Within r²SCAN+rVV10, amorphous 59SiO$_2$-28BaO-13MgO (mol%) (remark: a learned potential made the glass) is found to have a mean Born charge (Ba) of 2.61 e, a mean Born charge (Mg) of 1.99 e, a mean Born charge (O) of -1.76 e and a mean Born charge (Si) of 3.08 e.
Within r²SCAN+rVV10, amorphous 38.5Y$_2$O$_3$-25.4Al$_2$O$_3$-36.1HfO$_2$ (mol%) (remark: a learned potential made the glass) is found to have a mean Born charge (Al) of 2.78 e, a mean Born charge (Hf) of 4.64 e, a mean Born charge (O) of -2.26 e and a mean Born charge (Y) of 3.72 e.
amorphous Ga39Zn39In22 oxide was studied in r²SCAN+rVV10 (remark: a learned potential made the glass), where its mean Born charge (Ga) equals 2.87 e, its mean Born charge (In) equals 3.19 e, its mean Born charge (O) equals -2.03 e and its mean Born charge (Zn) equals 2.11 e.
Within r²SCAN+rVV10, amorphous 61Al$_2$O$_3$-27La$_2$O$_3$-12Nb$_2$O$_5$ (mol%) (remark: a learned potential made the glass) is found to have a mean Born charge (Al) of 2.81 e, a mean Born charge (La) of 4.05 e, a mean Born charge (Nb) of 5.23 e and a mean Born charge (O) of -2.12 e.
Within r²SCAN+rVV10, amorphous Si39Ca37B24 oxide (remark: a learned potential made the glass) is found to have a mean Born charge (B) of 2.15 e, a mean Born charge (Ca) of 2.36 e, a mean Born charge (O) of -1.72 e and a mean Born charge (Si) of 3.09 e.
amorphous 72.2SiO$_2$–27.8Na$_2$O (mol%) was studied in r²SCAN+rVV10 (remark: a learned potential made the glass), where its mean Born charge (Na) equals 1.06 e, its mean Born charge (O) equals -1.60 e and its mean Born charge (Si) equals 3.01 e.
amorphous B68Ge16Si16 oxide was studied in r²SCAN+rVV10 (remark: a learned potential made the glass), where its mean Born charge (B) equals 2.25 e, its mean Born charge (Ge) equals 3.18 e, its mean Born charge (O) equals -1.55 e and its mean Born charge (Si) equals 3.29 e.
Within r²SCAN+rVV10, amorphous 59.5Al$_2$O$_3$-19.8HfO$_2$-14.9ZrO$_2$-5.8Y$_2$O$_3$ (mol%) (remark: a learned potential made the glass) is found to have a mean Born charge (Al) of 2.84 e, a mean Born charge (Hf) of 4.64 e, a mean Born charge (O) of -2.05 e, a mean Born charge (Y) of 3.75 e and a mean Born charge (Zr) of 4.62 e.
Within r²SCAN+rVV10, amorphous Ge$_{18}$Se$_{82}$ (remark: a learned potential made the glass) is found to have a mean Born charge (Ge) of 2.37 e and a mean Born charge (Se) of -0.52 e.
amorphous 61La$_2$O$_3$-39Nb$_2$O$_5$ (mol%) was studied in r²SCAN+rVV10 (remark: a learned potential made the glass), where its mean Born charge (La) equals 4.27 e, its mean Born charge (Nb) equals 5.45 e and its mean Born charge (O) equals -2.51 e.
Within r²SCAN+rVV10, amorphous 38.9In$_2$O$_3$-51.4SnO$_2$-9.7GeO$_2$ (mol%) (remark: a learned potential made the glass) is found to have a mean Born charge (Ge) of 3.68 e, a mean Born charge (In) of 3.33 e, a mean Born charge (O) of -2.10 e and a mean Born charge (Sn) of 4.03 e.
amorphous 63.9Ga$_2$O$_3$-36.1SnO$_2$ (mol%) was studied in r²SCAN+rVV10 (remark: a learned potential made the glass), where its mean Born charge (Ga) equals 3.01 e, its mean Born charge (O) equals -2.00 e and its mean Born charge (Sn) equals 4.01 e.
amorphous Hf$_{12.5}$Al$_{25}$O$_{62.5}$ was studied in r²SCAN+rVV10 (remark: a learned potential made the glass), where its mean Born charge (Al) equals 2.91 e, its mean Born charge (Hf) equals 4.62 e and its mean Born charge (O) equals -2.08 e.
Within r²SCAN+rVV10, amorphous Hf50Mg28Zr22 oxide (remark: a learned potential made the glass) is found to have a mean Born charge (Hf) of 4.84 e, a mean Born charge (Mg) of 2.16 e, a mean Born charge (O) of -2.39 e and a mean Born charge (Zr) of 4.91 e.
amorphous Si$_{0.78}$Zr$_{0.22}$O$_{0.348}$N$_{1.101}$ was studied in r²SCAN+rVV10 (remark: a learned potential made the glass), where its mean Born charge (N) equals -2.60 e, its mean Born charge (O) equals -2.22 e, its mean Born charge (Si) equals 3.37 e and its mean Born charge (Zr) equals 4.59 e.
amorphous Al$_{0.55}$Si$_{0.45}$O$_{1.05}$N$_{0.45}$ was studied in r²SCAN+rVV10 (remark: a learned potential made the glass), where its mean Born charge (Al) equals 2.76 e, its mean Born charge (N) equals -2.18 e, its mean Born charge (O) equals -1.86 e and its mean Born charge (Si) equals 3.16 e.